Calculated properties

We ran PBEsol on ordered ZnAl0.5In0.5PS (R3m) (2/2 SL) and found that its electron effective mass is 0.15 m_e.

We ran PBE on ordered YTa0.5Nb0.5O4 (P1) (2/2 SL) (remark: doubtful) and found that its electron effective mass is 2.03 m_e.

When ordered ZrSn0.5Si0.5O4 (I-4m2) is calculated with r2SCAN, the electron effective mass is 0.76 m_e.

We ran PBEsol on HfGeZr2O8 (P1) (1/1 SL) and found that its electron effective mass is 2.95 m_e.